DFT results

crystal, space group, case, theory, remark, result
KAgF4, I4/mcm, "O substituting for F, 3.12% O", r²SCAN, -, net spin magnetisation per cell 1 μ_B; highest spin moment of any atom 0.866 μ_B
SiO2, C2, "Sb substituting for Si (site 4 of 4), 12.5% Sb", PBEsol, -, net spin magnetisation per cell 1 μ_B; highest spin moment of any atom 0.204 μ_B
rhombohedral indium monoselenide, -, "Nb at the In position (Nb_In) (site 2 of 2), 1 of 14 replaced", TM, -, net spin magnetisation per cell 2 μ_B; highest spin moment of any atom 1.282 μ_B
Cd4HgSe2Te3, Cm, "Bi substituting for Te (site 2 of 3), 1 in 9", r2SCAN+D3(BJ)-ATM, "doubtful: the moment doesn't fit the electron count, so bands are partly filled on this k-mesh", net spin magnetisation per cell 0.556 μ_B; highest spin moment of any atom 0.110 μ_B
6H-silicon carbide, -, "Ni at the Si position (Ni_Si) (site 3 of 3), 1 of 24 replaced", PBEsol, "doubtful: the moment doesn't fit the electron count, so bands are partly filled on this k-mesh", net spin magnetisation per cell 0.875 μ_B; highest spin moment of any atom 0.382 μ_B
PtSe₂Br₂, -, "neutral antisite Se on the Br sublattice (Se_Br) in a sheet, simulation box of 20 atoms", r²SCAN, -, net spin magnetisation per cell 1 μ_B; highest spin moment of any atom 0.526 μ_B
MgMn₂SnO₆, R3, "neutral antisite Sn on the Mn sublattice (Sn_Mn) (site 1 of 2), simulation box of 40 atoms", TASK, -, net spin magnetisation per cell 29 μ_B; highest spin moment of any atom 4.432 μ_B
AsOF, P21, "neutral As vacancy, 36-atom cell", r2SCAN+D3(BJ), -, net spin magnetisation per cell 1 μ_B; highest spin moment of any atom 0.233 μ_B
RbAuS₂O₈, P1̄, "neutral interstitial Cu (Cuᵢ), simulation box of 36 atoms", PBEsol, -, net spin magnetisation per cell 1 μ_B; highest spin moment of any atom 0.403 μ_B
Sc₄RuZn, P4/mmm, "neutral antisite Ru on the Sc sublattice (Ru_Sc) (4-fold site), simulation box of 24 atoms", HSE06, doubtful, net spin magnetisation per cell 3 μ_B
CoAuSn₂, P3̄m1, "Fe at the Co position (Fe_Co), 1 of 9 replaced", PBEsol, doubtful, net spin magnetisation per cell 1.357 μ_B
NaCaIrH₆, F4̄3m, "neutral Na vacancy (V_Na), simulation box of 72 atoms", TM, -, net spin magnetisation per cell 0.999 μ_B; highest spin moment of any atom 0.192 μ_B
In₂Ga₂PAs₃, Pm, "neutral In vacancy (V_In) (next to 3 As and 1 P), simulation box of 32 atoms", r2SCAN+rVV10, doubtful, net spin magnetisation per cell 0.111 μ_B; highest spin moment of any atom 0.068 μ_B
cubic antiperovskite Ca3GeO, Pm-3m, "Ta substituting for Ca, 1 in 24", r²SCAN, -, net spin magnetisation per cell 3.061 μ_B; highest spin moment of any atom 1.391 μ_B
TlNiGaF₆, P312, "neutral interstitial Li (Liᵢ), simulation box of 27 atoms", r²SCAN, -, net spin magnetisation per cell 5 μ_B; highest spin moment of any atom 1.508 μ_B
ScBi₂SbSe₆, -, "P at the Se position (P_Se) (site 2 of 6) in a sheet, 1 of 24 replaced", HISS, doubtful, net spin magnetisation per cell 1 μ_B
Sr₃Ga₃Si₂SbO₁₄, P321, "Pb at the Ga position (Pb_Ga), 1 of 6 replaced", Hartree-Fock, -, net spin magnetisation per cell 1 μ_B; highest spin moment of any atom 0.354 μ_B
Si₁₃C, Imm2, "neutral Si vacancy (V_Si) (site 3 of 7), simulation box of 28 atoms", rMS-RPBEl, "doubtful: the moment doesn't fit the electron count, so bands are partly filled on this k-mesh", net spin magnetisation per cell 0.876 μ_B; highest spin moment of any atom 0.293 μ_B
red lead (Pb₃O₄), Pbam, "Bi at the Pb position (Bi_Pb) (site 1 of 2), 1 of 12 replaced", rev-vdW-DF2, "doubtful: the moment doesn't fit the electron count, so bands are partly filled on this k-mesh", net spin magnetisation per cell 0.771 μ_B; highest spin moment of any atom 0.108 μ_B
In₃Ga₃As₂Sb₄, P3m1, "neutral In vacancy (V_In) (site 1 of 3), simulation box of 36 atoms", r²SCAN, doubtful, net spin magnetisation per cell 0.333 μ_B; highest spin moment of any atom 0.047 μ_B
K₂FeO₆I, Fm3̄m, "neutral Fe vacancy (V_Fe), simulation box of 40 atoms", LDA, "not the ground state; doubtful: the moment doesn't fit the electron count, so bands are partly filled on this k-mesh", net spin magnetisation per cell 17.89 μ_B; highest spin moment of any atom 3.951 μ_B
InGa₃Te₂Se₂, P3m1, "neutral antisite In on the Se sublattice (In_Se) (site 3 of 4), simulation box of 48 atoms", r2SCAN+D4, -, net spin magnetisation per cell 1 μ_B; highest spin moment of any atom 0.123 μ_B
Mg₂Cd₃Se₅, Cm, "Bi at the Se position (Bi_Se) (site 1 of 5), 1 of 15 replaced", r2SCAN+D3(BJ), -, net spin magnetisation per cell 1 μ_B; highest spin moment of any atom 0.290 μ_B
CuRhF₆, P3̄1c, "neutral Cu vacancy (V_Cu), simulation box of 48 atoms", r²SCAN, -, net spin magnetisation per cell 13 μ_B; highest spin moment of any atom 0.954 μ_B
VTaO4, I41md, "Hf substituting for Ta, 1 in 6", r2SCAN+rVV10, -, net spin magnetisation per cell 11 μ_B; highest spin moment of any atom 1.623 μ_B
K₂NaFeF₆, Fm3̄m, "neutral Na vacancy (V_Na), simulation box of 40 atoms", WC, -, net spin magnetisation per cell 19 μ_B; highest spin moment of any atom 3.831 μ_B
rhombohedral germanium telluride, -, "vanadium at the Ge position, 1 of 16 replaced", PBEsol, -, net spin magnetisation per cell 3 μ_B; highest spin moment of any atom 2.530 μ_B
Mg3Zn3S4Se2, Cm, "Al substituting for Zn (site 1 of 3), 11.1% Al", r²SCAN, doubtful, net spin magnetisation per cell 0.498 μ_B; highest spin moment of any atom 0.044 μ_B
Cs₂Ag₂HfSe₄, C222, "neutral Hf vacancy (V_Hf), simulation box of 36 atoms", r2SCAN+D3(BJ)-ATM, -, net spin magnetisation per cell 2 μ_B; highest spin moment of any atom 0.261 μ_B
ZrMo2O8, P-3m1, "Cu substituting for Mo, 16.7% Cu", r2SCAN+D3(BJ), -, net spin magnetisation per cell 5 μ_B; highest spin moment of any atom 1.321 μ_B
indium sulfide (In₂S₃), I4₁/amd, "Ge at the In position (Ge_In) (site 1 of 3), 1 of 16 replaced", PBEsol, doubtful, net spin magnetisation per cell 0.099 μ_B; highest spin moment of any atom 0.020 μ_B
NpAl₃, Pm3̄m, "neutral Al vacancy (V_Al), simulation box of 32 atoms", rVV10, doubtful, net spin magnetisation per cell 0.000 μ_B; highest spin moment of any atom 3.552 μ_B